First-principles data

With GGA-PBE, we obtain for Cd2SrSb2 in P-3m1 (using the SrMg2Sb2 cell parameters) an average nearest-neighbour interatomic distance of 2.991 Å and an avg. NN distance at the Cd site (4 neighbors) of 2.926 Å. With GGA-PBEsol, we obtain for pyrochlore-type Zr2La2O7 (-2.4% uniaxial deformation along [001], cell otherwise fixed) an average nearest-neighbour interatomic distance of 2.144 Å, a d_min(O–first shell) of 2.082 Å and a distance from O to its farthest first-shell neighbor of 2.307 Å. With GGA-PBEsol, we obtain for AuNi4La in P-6m2 (using the LaNi4Cu cell parameters) an average nearest-neighbour interatomic distance of 2.471 Å and an avg. NN distance at the Au site (6 neighbors) of 2.472 Å. Calculations on an atomically thin sheet of ReMo2S5Se (in-plane strain: +0.8%, biaxial) with GGA-PBE yield an average nearest-neighbour interatomic distance of 2.415 Å, an out-of-plane distance between the outermost atoms of 3.229 Å, a d_min(Se–first shell) of 2.551 Å and a distance from Se to its farthest first-shell neighbor of 2.553 Å. With GGA-PBEsol, we obtain for Al2CoNi in P4/mmm (using the RuCoAl2 cell parameters) an average nearest-neighbour interatomic distance of 2.509 Å and an avg. NN distance at the Ni site (8 neighbors) of 2.536 Å. Calculations on PbHfLaKO6 in F-43m with GGA-PBEsol (remark: doubtful) yield an average nearest-neighbour interatomic distance of 2.226 Å. Calculations on TaNbSi2 in Pmmm (using the VTaSi2 cell parameters) with DFT-LDA yield an average nearest-neighbour interatomic distance of 2.522 Å and an avg. NN distance at the Nb site (12 neighbors) of 2.725 Å. Calculations on BVO4 in I-4 (+1.6% uniaxial deformation along [110], cell otherwise fixed) with GGA-PBEsol yield an average nearest-neighbour interatomic distance of 1.500 Å, a d_min(O–first shell) of 1.459 Å and a distance from O to its farthest first-shell neighbor of 1.460 Å. Calculations on an atomically thin sheet of NbTaPdTe6 with GGA-PBE yield an average nearest-neighbour interatomic distance of 2.734 Å, an out-of-plane distance between the outermost atoms of 4.282 Å, an a of 3.591 Å, a unit-cell edge length b of 20.23 Å and an avg. NN distance at the Te site (3 neighbors) of 2.810 Å. With GGA-PBE, we obtain for SnS2 in Fd-3m (+1% biaxial strain in (001), no Poisson relaxation) an average nearest-neighbour interatomic distance of 2.604 Å, a d_min(S–first shell) of 2.604 Å and a distance from S to its farthest first-shell neighbor of 2.615 Å. With GGA-PBE, we obtain for SnSi2CGe2 in Imm2 (+3.6% biaxial strain in (100), no Poisson relaxation) an average nearest-neighbour interatomic distance of 2.178 Å, a d_min(Sn–first shell) of 2.344 Å and a distance from Sn to its farthest first-shell neighbor of 2.344 Å. With GGA-PBEsol, we obtain for a sheet of LiGaTe2 (remark: doubtful) an average nearest-neighbour interatomic distance of 2.725 Å and an avg. NN distance at the Li site (4 neighbors) of 2.763 Å.